Computed values

Task: estimate the PBEsol+SOC result for SrGdO4 in Cm (on the lattice of SrLaO4) (remark: doubtful: the cells may be in different spin or electronic states, so their differences needn't come from the stated change).
Answer: density of states within about 0.2 eV of the Fermi energy 0.492 states/eV per atom